With DD-RSH-CAM + a hydrogenic model with r2SCAN's band mass, we obtain for Na_i in B1 PbSe (remark: a lower state may be missing; spin-orbit coupling matters here, and is left out; this method missed its lab check) a transition level above valence band (+1/0) of 0.54 eV and a transition level below conduction band (+1/0) of 0.00 eV.

With scalar-relativistic CCSD(T), we obtain for an isolated neutral Os–Hg atom pair (lowest electronic state found, head-on collision, by centre-of-mass energy) (remark: not checked against measurements; lacks spin-orbit coupling, which matters here) a distance of closest approach (at 30 eV) of 1.579 Å and a distance of closest approach (at 100 eV) of 1.279 Å.

With r2SCAN on r2SCAN+rVV10 geometries, we obtain for the reaction In-O + HBr → In-Br + H-O of one molecule with one In-O bond in vitreous In2O3 (at one 2.24 Å bond picked for a low transition state, with the attacked In bonded to 5 O, and the leaving O to 4 In at angles of 97°, 101° and 135° to the bond) (remark: the same calculation in r2SCAN+rVV10 missed its lab check on reaction energies; a learned potential made the glass; other bonds change too; the search is unsure in glasses with a metal; the molecule falls apart with no barrier) a reaction energy (from the free gas and the empty glass, negative if favourable) of 1.10 eV.

With r2SCAN ΔSCF, we obtain for an O atom (neighbours Zn at 1.97 Å (which has 4 O), In at 2.14 Å (5 O), Zn at 2.20 Å (4 O), In at 2.29 Å (6 O)) in In-Ga-Zn oxide (amorphous, 2:1:3 metal atomic ratio) (defect-free, quenched sample 4) (remark: not checked against measurements; a learned potential made the glass) a core-level O 1s binding-energy shift (relative to its element's mean in the defect-free film) of -0.47 eV.

With r2SCAN meta-GGA, we obtain for an O atom (bonded to 4 Ga; 3.60 Å from the defect) at interstitial H (charge -1; as a hydroxyl; nearest metals Ga at 2.4 Å, Ga at 2.5 Å, Ga at 2.7 Å, Ga at 3.3 Å and Ga at 3.3 Å) in amorphous-phase Ga2O3 (remark: not checked against measurements; a learned potential made the glass; metals trap two of the electrons; includes a lasting rearrangement of the glass; without the cell's charged background, about 0.2 eV higher per unit of positive charge; with the core hole its sign may differ) an initial-state O 1s binding-energy shift (relative to its element's mean in the defect-free film) of -0.33 eV and an initial-state O 1s binding-energy shift (relative to the same atom without the defect) of -0.36 eV.

Calculations on the Zn_Al-Zn_Al associate in 2H-AlN (charge 0, spin 1, about Cs symmetry, nucleus: N with 3 Al at 1.85 to 1.89 Å and 1 Zn at 1.97 Å, 3.24 Å from the atom with the most spin, mean of 2 alike) with PBEsol on HSE06 geometries (remark: not a gapped ground state in this method; sensitive to the k-mesh) yield an isotropic ¹⁴N hyperfine coupling a of 0.99 MHz, an axial ¹⁴N hyperfine coupling b (A∥ = a + 2b) of 1.31 MHz, a quadrupole coupling eQVzz/h of ¹⁴N of 0.92 MHz and a net spin on the atom (in its Voronoi cell) of 0.075 electrons.

Calculations on initially bare amorphous Al2O3, after replacing 9.9 O per nm² by S (1.11 nm² cell) with r2SCAN+rVV10 (remark: a rebuilt layer, which a real surface needn't reach; from a provisional projection; one patch of a glass that a learned potential made; the slab may be too thin) yield a mean S-Al ICOHP (added S bonded to 3 Al, with at least one of those over 0.6 Å above it) of -4.75 eV and a mean S-Al bond order ICOBI (added S bonded to 3 Al, with at least one of those over 0.6 Å above it) of 0.63.

Calculations on a single Zn adatom on Cl-terminated Si(111) (one Cl per surface Si atom) with transition-state theory on rev-vdW-DF2 (remark: the same calculation in r2SCAN+rVV10 missed its lab check on barriers; a barrier under about 0.01 eV isn't resolved; the prefactor is assumed, and may be tenfold off; only a scale, as the barrier is under 3 kT) yield a rate per path of hopping in the easiest direction (25 °C) of 4.7e+12 s⁻¹, a rate per path of hopping in the easiest direction (100 °C) of 6.3e+12 s⁻¹, a rate per path of hopping in the easiest direction (250 °C) of 9.3e+12 s⁻¹ and a rate per path of hopping in the easiest direction (400 °C) of 1.2e+13 s⁻¹.

Calculations on molybdenum at the Σ9 (221)[1-10] symmetric tilt grain boundary in fcc iridium (one solute atom per 0.89 nm²) with r2SCAN meta-GGA (remark: only its sign was checked against measurements) yield a Rice-Wang change in the work of separation per solute atom (negative if embrittling) (solute at its most stable site on either fracture surface) of -0.21 eV and a change in the work of separation per area (solute at its most stable site on either fracture surface) of -0.04 J/m².

With LAK on r2SCAN geometries, we obtain for an O atom (bonded to 4 In; to 3 In without the defect; 3.20 Å from the defect) at an O vacancy (charge +2; the missing O was bonded to 2 In and 1 Ga; nearest metals In at 1.9 Å, In at 2.3 Å, Ga at 2.6 Å, Ga at 3.1 Å and In at 3.2 Å) in indium gallium oxide (amorphous, 1 In per 1 Ga) (remark: such values missed their lab check; a learned potential made the glass) a quadrupole coupling C_Q of ¹⁷O of 2.83 MHz.

Calculations on a free-standing 4.28 nm thick (010) film of TiSi2 (Cmcm) (31 atomic layers, both faces Si-terminated and cut 1.99 Å above the next Ti layer, 300 K, current along [001]) with RPBE on rescaled r2SCAN geometries (remark: not checked against measurements) yield a ballistic conductance per width (Fermi level shifted by -0.2 eV) of 23.0 G₀/nm, a ballistic conductance per width (Fermi level shifted by -0.1 eV) of 22.7 G₀/nm, a ballistic conductance per width (Fermi level shifted by +0.1 eV) of 21.5 G₀/nm and a ballistic conductance per width (Fermi level shifted by +0.2 eV) of 22.1 G₀/nm.

Calculations on the B_C-P_C associate in 4H-SiC (4H polytype, charge +1, spin 1/2, on the quasi-cubic site of C and the quasi-cubic site of C, about C1 symmetry, nucleus: P with 4 Si at 2.15 to 2.17 Å, part of the defect, 3.02 Å from the atom with the most spin) with HSE06 hybrid DFT yield a net spin on the atom (in its Voronoi cell) of 0.085 electrons, a net s spin on the atom (in its PAW sphere) of 0.005 electrons, a net p spin on the atom (in its PAW sphere) of 0.056 electrons and a net d spin on the atom (in its PAW sphere) of 0.003 electrons.

Calculations on inward migration of chlorine at the Ni/Si-terminated (111) surface of NiSi (axes b < a < c, 1.3 Cl atoms/nm², from its most stable site on the surface to that 2.15 to 4.3 Å deep) with RPBE on rescaled rev-vdW-DF2 geometries (remark: not checked against measurements; a whole plane shifted sideways, so it may depend on the slab's size; the saddle leads to a state with a displaced host atom) yield an overall barrier (without zero-point energy) of 6.95 eV.

With DD-r2SCAN, we obtain for P on Ge's site next to a vacancy of Ge in zinc-blende SiGe (F-43m) (an ordered alloy, net spin 1 μB at charge 0 and 0 μB at charge -1) (remark: the same atoms are lower as another defect; it has rearranged away from the named sites; a lower electronic state was found; such values missed their lab check) a relaxation energy (charge -1, from the geometry of charge 0) of 0.21 eV.

With HSE06 hybrid DFT, we obtain for Hg_Ti in rutile (TiO2) (charge -1, spin 1/2, about Ci symmetry, nucleus: O with 3 Ti at 1.95 to 1.96 Å, 4.55 Å from the atom with the most spin, mean of 2 alike) (remark: this charge is never the stable one) an isotropic ¹⁷O hyperfine coupling a of -2.65 MHz, an axial ¹⁷O hyperfine coupling b (A∥ = a + 2b) of -0.88 MHz, a quadrupole coupling eQVzz/h of ¹⁷O of 1.56 MHz, a field-gradient asymmetry η of 0.55, a net spin on the atom (in its Voronoi cell) of 0.005 electrons and a net p spin on the atom (in its PAW sphere) of 0.003 electrons.

Calculations on the dissociation of adsorbed MoOI into adsorbed MoI and O on Mo/Si-terminated tetragonal MoSi2(110) with RPBE//rev-vdW-DF2 (remark: this method puts whole depositions too far uphill) yield a reaction energy (each species adsorbed separately) of 0.84 eV.

With r2SCAN meta-GGA, we obtain for substitutional Ni on Al sites at the (112)[1-10] symmetric tilt grain boundary of θ-phase CuAl2 (most stable site, one solute atom per 0.83 nm²) a shortest Ni-Al distance from the solute of 2.32 Å, a shortest Ni-Cu distance from the solute of 2.47 Å and a Voronoi volume of the Ni solute of 12.6 Å³.

Calculations on the band of the symmetric C-H stretch of CH3 bonded to Si (2 modes per cell) at the reacting site after the step O-H* + SiMe3(NC4H8) → O-SiMe2(NC4H8)* + CH4 on hydroxylated α-cristobalite SiO2(101) (single silanols, 4.9 OH/nm²) (1.6 nm² cell) with DFT (PBEsol) (remark: such values missed their lab check in r2SCAN+rVV10; the product may have lower forms) yield a harmonic wavenumber (intensity-weighted mean) of 2949 cm-1.

With r2SCAN meta-GGA, we obtain for the Al_Ge-F_i associate in diamond-cubic Ge (at the measured lattice, charge 0, C1 but nearly Cs symmetry, local vibrational mode: the 2nd highest of 4, an asymmetric Ge-Al-Ge stretch) (remark: the cell may be too small) an angle of the motion from a ⟨111⟩ direction (for the defect's Al) of 25 degrees.

Calculations on a (40-41)-oriented surface of Co (P6_3/mmc) (unreconstructed, terrace ending in a close pair of planes, vicinal to (10-10), lowest-energy edge termination in PBEsol, whose least coordinated atom is Co with 8 neighbours) with RPBE on rescaled PBEsol geometries (remark: not checked against measurements) yield a surface energy of 2.09 J/m². As measured, Co (Fm-3m) has a mean surface energy of 2.282 J/m² (high temperature, near melting point).

Calculations on Cd diffusing interstitially in Ta2C (P-3m1) with optB86b-vdW on r2SCAN geometries (remark: not checked against measurements) yield a migration barrier (within the (001) plane) of 3.48 eV, a upper bound on the migration barrier (in all three dimensions) of 4.19 eV, a solution energy at the highest saddle (against bulk Cd) of 11.56 eV, an energy of the true interstitial above the lowest form, where it takes a host atom's site of 0.77 eV and a migration barrier as a true interstitial, never resting on a host atom's site of 3.01 eV.

Calculations on interstitial Si near the interface of Si4O5N2 on Si(001) (4.4 Å into the amorphous Si4O5N2 from interface 1, bonded to 1 N + 1 O at charge +2, bonded to 1 H + 1 N + 1 O + 1 Si at charge 0) with HSE06 hybrid DFT (remark: one site in one model) yield a net spin moment (charge state +1) of 1 μB, a length of the Si atom's shortest bond, to O (charge state +1) of 1.644 Å, an intrinsic atomic orbital (IAO) charge of the Si atom (charge state +1) of 0.81 e and a largest Hirshfeld spin of one atom, on Si (charge state +1) of 0.58 μB.

Calculations on rock salt AlN with In on 4.17% of the cation sites and La on 4.17% of the cation sites (stress-free, one quasi-random Al44In2La2N48 cell) with r2SCAN meta-GGA (remark: the same calculation in r2SCAN+rVV10 missed its lab check) yield an energy relative to the wurtzite phase of 481.7 meV per formula unit.

Calculations on the reaction Si3H8* → SiH3SiHSiH3* + H* on Si-terminated NbSi2(10-12) precovered with 7.8 CH3O per nm² (1.53 nm² cell) with harmonic transition-state theory on rev-vdW-DF2 (remark: this method missed its lab check on clean surfaces' barriers; the surface itself rearranges; the barrier may be too low, as DFT didn't follow the whole path) yield a log10 of the reaction probability per collision from the gas (300 °C, if the layer doesn't block it) of -18.3.

Calculations on a substitutional Se on the site of a threefold N with two Al and one Ga neighbours, near the SiO2/polar Al0.25Ga0.75N interface (1.0 Å into the Al0.25Ga0.75N from interface 2, the N face, (000-1), of Al0.25Ga0.75N against SiO2) with TASK (remark: one site in one model; shallow levels aren't counted) yield a stable charge across the gap of Al0.25Ga0.75N of 0.00 e.

With a collision-limit estimate on CCSD(T)//PBE0-D3(BJ), we obtain for the gas-phase reaction Ga(SiH3)3 → Ga(SiH3)2 + SiH3 (remark: not checked against measurements) a log10 of an upper bound on the high-pressure rate constant in s⁻¹ (200 °C) of -12.1, a log10 of an upper bound on the high-pressure rate constant in s⁻¹ (300 °C) of -6.7 and a log10 of an upper bound on the high-pressure rate constant in s⁻¹ (400 °C) of -2.9.

Calculations on the etch step *Ga + *NH + HF(g) + H2O(g) → *Ga-F + *NH-H + H2O(g) (HF splitting its H-F bond over Ga and NH, with H2O as the proton's relay) on slab of GaN(10-10) with one NH2 adsorbed at each top-layer Ga site and one H at each top-layer N site (0.99 nm² cell) with r2SCAN+rVV10 (remark: charges from the smooth valence density) yield a Bader charge of the reacting Ga atom at the transition state of 1.66 e, a Bader charge of the reacting N atom at the transition state of -1.48 e, a Bader charge of the reacting F atom at the transition state of -0.84 e and a Bader charge of the reacting O atom at the transition state of -1.32 e.

With DFT-LDA, we obtain for Pca21-phase HfO2 doped with 12.5% La and 6.25% Si (cation-site basis) and containing 3.12% compensating O vacancies (O-site basis) (stress-free, one quasi-random Hf26La4Si2O62 cell) (remark: not checked against measurements) a lattice constant a of 5.199 Å, a lattice constant b of 5.065 Å and a lattice constant c of 5.076 Å.

With PBEsol on HSE06 geometries, we obtain for an In vacancy with added 3 H (charge 0; 3.4 Å into the amorphous In2O3 from the interface; nearest its centre are H at 0.6 Å, O at 1.4 Å and H at 1.8 Å) in a stack of a-HfO2 on a-In2O3 (remark: atoms' shifts narrowly missed their lab check; one small model of the interface; includes a wider rearrangement of the stack) an initial-state In 3d binding-energy shift caused by the defect (one atom 3.9 Å from the defect's centre) of -0.03 eV, an initial-state O 1s binding-energy shift caused by the defect (one atom 4.1 Å from the defect's centre) of 0.28 eV, an initial-state In 3d binding-energy shift caused by the defect (one atom 4.2 Å from the defect's centre) of 0.05 eV, an initial-state O 1s binding-energy shift caused by the defect (mean over 2 atoms 4.3 Å from the defect's centre) of 0.04 eV, an initial-state In 3d binding-energy shift caused by the defect (one atom 4.4 Å from the defect's centre) of 0.03 eV and an initial-state O 1s binding-energy shift caused by the defect (one atom 4.4 Å from the defect's centre) of 0.24 eV.

Calculations on an In atom (bonded to 5 O; to 4 O without the defect; 3.46 Å from the defect) at interstitial H (charge +1; as a hydroxyl; nearest metals Zn at 2.3 Å, Zn at 2.4 Å, Zn at 2.5 Å, In at 2.6 Å and Zn at 2.7 Å) in indium zinc oxide (amorphous, 1 In per 2 Zn) with r2SCAN meta-GGA (remark: such values missed their lab check, which had only other elements; a learned potential made the glass; includes a lasting rearrangement of the glass) yield a quadrupole coupling C_Q of ¹¹⁵In of -299 MHz and a field-gradient asymmetry η of 0.54.

With r2SCAN meta-GGA, we obtain for the Ti_Hf-V_O associate in HfSiO4 (I4_1/amd) (charge +2) a Bader charge of O (one atom 2.0 Å from the defect's centre) of -1.47 e, a Bader charge of O (mean over 2 atoms 2.2 Å from the defect's centre) of -1.43 e, a Bader charge of O (mean over 2 atoms 2.3 Å from the defect's centre) of -1.44 e, a Bader charge of O (one atom 2.9 Å from the defect's centre) of -1.43 e, a Bader charge of O (one atom 3.0 Å from the defect's centre) of -1.36 e and a Bader charge of Hf (one atom 3.1 Å from the defect's centre) of 2.74 e.

Calculations on the aqueous oxidation of the Ge-Si bond of Ge(OH)-Si at a corner of a ten-atom cage cut from silicon and capped with H, as on a (111) face, with Si elsewhere (a cluster model of SiGe) by H2O2 (3 further explicit waters, etchant at 1 mol/L, multistep oxidation) with ωB97M-V/SMD//B3LYP-D4 (remark: this method missed its lab check) yield an electronic energy of the reactant complex relative to the separated reactants of -36.8 kJ/mol, an electronic energy of the first transition state relative to the separated reactants (Si-O forms and 3 H transfers) of 24.9 kJ/mol, an electronic energy of the first intermediate relative to the separated reactants (with the bond whole) of 5.1 kJ/mol, an electronic energy of the second transition state relative to the separated reactants (Ge-Si breaks) of 19.4 kJ/mol, an electronic energy of the second intermediate relative to the separated reactants (with the bond broken and nothing in its place) of -0.2 kJ/mol and an electronic energy of the third transition state relative to the separated reactants (Ge-O forms, O-O breaks and 2 H transfers) of 31.7 kJ/mol.